First-principles data

| Compound | Case | Functional | Remark | Result |
|---|---|---|---|---|
| (101) face of alpha-cristobalite SiO₂ carrying 4.9 hydroxyls per square nanometre as single silanols | surface O atom (bonded to H and Si, and to Y of the adsorbate; 0.1 Å above the adsorbate-free surface's top heavy atom) beside intact adsorbed YCp3, adsorption density 0.61 nm⁻² | PBEsol ΔSCF on r²SCAN+rVV10 geometries | its lab check passed, but had no case like this | O 1s binding energy (referenced to the vacuum level of the adsorbate-free surface, calibrated to one measured line) 538.64 eV; XPS chemical shift of O 1s from the substrate component 0.70 eV |
| hydroxylated (1̄11) face of monoclinic-phase HfO₂ bearing 2.3 terminal and 2.3 bridging OH groups per square nanometer | surface O atom (bonded to 3 Hf, and to Mo of the adsorbate; 1.0 Å below the adsorbate-free surface's top heavy atom) beside the adsorbed product of the step O-H* + MoCl5 → O-MoCl4* + HCl, adsorption density 0.76 nm⁻² | r²SCAN ΔSCF on r²SCAN+rVV10 geometries | its lab check passed, but had no case like this; the product may have lower forms | O 1s binding energy (referenced to the vacuum level of the adsorbate-free surface, calibrated to one measured line) 535.61 eV; XPS chemical shift of O 1s from the substrate component 0.41 eV; initial-state component of the O 1s binding energy shift with respect to the substrate line 0.59 eV; relaxation contribution to the O 1s chemical shift with respect to the substrate peak -0.18 eV |
| bare α-Al2O3(0001) | surface O atom (bonded to 3 Al, and to Hf of the adsorbate; 0.1 Å below the adsorbate-free surface's top heavy atom; one of 3 alike) beside the adsorbed product of the step Hf(NEtMe)4 → Hf(NEtMe)3* + NEtMe*, coverage 0.73 per nm² | PBEsol ΔSCF on r²SCAN+rVV10 geometries | its lab check passed, but had no case like this; the product may have lower forms | O 1s binding energy (referenced to the vacuum level of the adsorbate-free surface, calibrated to one measured line) 535.84 eV; XPS chemical shift of O 1s from the substrate component 0.38 eV |